DFT results

A sheet of Sc4SeTe2S3 was studied in DFT-LDA (remark: doubtful: it includes the strain energy of another functional's geometry), where its ΔE_mix vs. isostructural 2D Sc4SeTe5 and 2D Sc4SeS5 equals 38.79 meV/atom.

A sheet of Sc4SeTeS4 was studied in r2SCAN meta-GGA (remark: doubtful: it includes the strain energy of another functional's geometry), where its ΔE_mix vs. isostructural 2D Sc4SeTe5 and 2D Sc4SeS5 equals 45.74 meV/atom.